First-principles data

TiWN₂(11-20) surface in P3m1 (6.1 Å film) was studied in optB88-vdW (remark: doubtful: it includes the strain energy of another functional's geometry), where its surface energy equals 1.54 J/m2.
CdVO₃(1 0 0) surface in Pnma (7.1 Å film) was studied in PBEsol+SOC (remark: doubtful: it includes the strain energy of another functional's geometry), where its surface energy equals 0.62 J/m2.
Within PET-MAD-S 1.6 (machine-learned potential), Cs₅CuSb₂(11-20) surface in R-3m (9.5 Å film) is found to have a surface energy of 0.29 J/m2.
VCu₃O₆ in Cmc2₁ was studied in HSEsol, where its net moment equals 0.20 μB/atom.
Within LDA, a film with its surfaces parallel to the (001) planes of Rh₃Ni₄ (about 12 Å thick ({100} on the underlying cubic axes)) is found to have a density of states within about 0.2 eV of the Fermi level of 2.135 states/eV per atom, a spin polarisation near the Fermi level of -15.20 % and a largest spin moment on one atom of 0.509 μB.
The neutral S self-interstitial (Sᵢ) in TiSn₃S₄Se₄ in Pm (24-atom cell, from the pure elements) was studied in HSE06+D3(BJ) (remark: doubtful: it includes the strain energy of another functional's geometry), where its defect formation energy equals 0.28 eV.
Within r2SCAN, CaCoSi(1 0 0) surface in P4/nmm (13.5 Å film) is found to have a surface energy of 1.41 J/m2.
Measurements on Fe2B (I4/mcm) find a = 5.078, c = 4.249 Å (tetragonal). diiron boride in I4/mcm was studied in PBEsol, where its lattice constant a equals 4.984 Å and its lattice constant c equals 4.156 Å.